{"formula": "a-Al2O3–crystalline PtTa interface, interfacial oxygen 2 nm⁻²", "xc": "r2SCAN with HSE06 band edges", "remark": "a learned potential made the glass; doubtful", "hole barrier [eV]": 4.097}
{"formula": "a-HfO2–crystalline AgRe interface", "xc": "r2SCAN with HSE06 band edges", "remark": "a learned potential made the glass; doubtful", "hole barrier [eV]": 3.724}